Computed values

| crystal | space group | case | theory | remark | result | expt. |
|---|---|---|---|---|---|---|
| VAsBr | P3m1 | - | PBE+D2 | - | average DOS within approximately ±0.2 eV of the Fermi level 0.722 states/eV per atom; average Fermi velocity 2.109 10⁵ m/s; spin polarisation near the Fermi level 26.40 %; maximum local spin moment 0.672 μ_B | - |
| Cu2TlSe2 | I4/mmm | (100) surface plane, 7.6 Å thin film | PBEsol | - | electron work function 5.0 eV | - |
| Cd3ZnTe2Se2 | Amm2 | - | PBEsol | - | ΔH_f -0.5 eV atom⁻¹ | - |
| ScBiSSeTe | - | neutral Se-on-S antisite (next to 2 Bi and 4 Sc) in a sheet, 20-atom supercell, elemental reference states | PET-OMAD-S (machine-learned potential) | - | formation energy E_f 0.2 eV | - |
| manganese selenide (MnSe) | P63/mmc | - | LDA | not the ground state | average DOS within approximately ±0.2 eV of the Fermi level 0.930 states/eV per atom; average Fermi velocity 3.468 10⁵ m/s; spin polarisation near the Fermi level -18.58 %; maximum local spin moment 3.371 μ_B | - |
| NbSe2 | P63/mmc | - | vdW-DF-C09 | - | average DOS within approximately ±0.4 eV of the Fermi level 0.605 states/eV per atom | - |
| Zn3Si2GeN6 | P31m | (10-10) surface, 9.4 Å film | LDA | - | ionization potential 5.6 eV | - |
| KSrNbPO6 | F-43m | neutral H interstitial, 40-atom supercell, elemental reference states | WC | doubtful: it includes the strain energy of another functional's geometry | formation energy E_f 1.6 eV | - |
| PbSnTe2 | P-1 | neutral vacant Pb site, cell size N_atoms = 32 | PBE | - | mean radial displacement of the defect's first coordination shell (positive outward) -0.002 Å; maximum atomic displacement in the host lattice 0.198 Å | - |
| Au | Fm-3m | - | PBEsol | - | highest zone-center phonon frequency of the computed cell 149.1 cm^-1; ν_H 0.434; polycrystalline longitudinal sound velocity 3.283 km/s; transverse sound velocity v_t of the polycrystalline aggregate 1.119 km/s; Debye temperature Θ_D from the average sound velocity 147.3 K | Poisson's ratio = 0.43, longitudinal speed of sound = 3.24 km/s (approximate), transverse speed of sound = 1.2 km/s (approximate), Debye temperature = 165 K (fcc) |
| γ-gallium selenide | - | sheet, 1L nanosheet | HSE06@PBE | - | CBM depth below vacuum 3.4 eV | GaSe (phase not stated): electron affinity = 3.35 eV |
| Ga2AlP3 | I-4m2 | (100) surface plane, 3.9 Å thin film | PBE+D3 | - | CBM depth below vacuum 3.6 eV | - |
| CdHg3I3Br5 | Pmm2 | - | LDA | - | energy of mixing ΔE_mix (reference states: CdHg3I8 and CdHg3Br8, both in space group Pmm2) 7.034 meV atom⁻¹ | - |
| Al2GaAs3 | I-4m2 | - | PET-MAD-S 1.6 (machine-learned potential) | - | atomic volume 23 Å3/atom | - |
| cupric oxide (CuO) | P42/mmc | - | vdW-DF2 | - | average DOS within approximately ±0.2 eV of the Fermi level 0.536 states/eV per atom; average Fermi velocity 3.018 10⁵ m/s | - |
| AlCu2InO4 | P-3m1 | neutral vacant Cu site, cell size N_atoms = 32 | r²SCAN | - | total spin moment m_s of the cell 1 μ_B; maximum local spin moment 0.155 μ_B | - |